Calculated properties

| Crystal | Symmetry | System | Functional | Remark | Result |
|---|---|---|---|---|---|
| decomposition of chemisorbed or physisorbed SiH<sub>3</sub>CH<sub>3</sub> to surface-bound SiH<sub>2</sub>CH<sub>3</sub> and H on Si/Ti-terminated Ti<sub>5</sub>Si<sub>3</sub>(0001) | - | - | RPBE//rev-vdW-DF2 | the program warned about an electronic state; it probably has a faster way to split | activation energy from the adsorbed reactant 0.49 eV; E<sub>TS</sub> relative to the gas-phase reactant -1.17 eV |
| clean InP(110) surface | - | reaction PH2C(CH3)3(g) → PHC(CH3)3* + H* (dissociative adsorption; PHC(CH3)3 goes to the In atom and H to the P atom) at two top atoms that face each other across a trough (bare In and bare P), simulation cell of area 1.47 nm² | HSE06-D3(BJ)//r2SCAN+rVV10 | r2SCAN+rVV10 missed its lab check on barriers | E<sub>a</sub> (from the adsorbed state) 0.69 eV; ΔE<sub>TS</sub> (vs. separated reactants) -0.65 eV; reverse activation barrier E<sub>a</sub>,r 0.13 eV |
| 4H-SiC | P6<sub>3</sub>mc, no. 186 | (Sc<sub>Si</sub>–V<sub>C</sub>) defect complex, 4H polytype, charge -2, spin 1/2, on the hexagonal site of C and the quasi-cubic site of Si, about Cs symmetry, nucleus: Si with 4 C at 1.87 to 1.89 Å, 5.83 Å from the atom with the most spin, mean of 2 alike | r2SCAN on HSE06 geometries | rough, as it's sensitive to the k-mesh; the isotropic part lacks core polarization | ²⁹Si isotropic hyperfine coupling constant -9.96 MHz; anisotropic HF interaction constant b for ²⁹Si (defined by A∥ = a + 2b) -0.33 MHz |
| gaseous InH2(tBu) | - | name: (tert-butyl)dihydridoindium | G0W0@ωB97X-D3(BJ)//ωB97X-D3(BJ) | not checked against measurements | ionization energy of occupied level 2, counted from the highest, degenerate levels grouped 10.3 eV; ionization energy of occupied level 3, counted from the highest, degenerate levels grouped 11.8 eV; ionization energy of occupied level 4, counted from the highest, degenerate levels grouped 13.2 eV; ionization energy of occupied level 5, counted from the highest, degenerate levels grouped 13.4 eV; ionization energy of occupied level 6, counted from the highest, degenerate levels grouped 13.7 eV; ionization energy of occupied level 7, counted from the highest, degenerate levels grouped 15.0 eV |